When Al3Ga3InYN8 in Pm is calculated with PBE (remark: doubtful: it includes the strain energy of another functional's geometry), the mixing enthalpy with respect to Pm In2Ga3Al3N8 and Pm Y2Ga3Al3N8 is 1.279 meV/atom.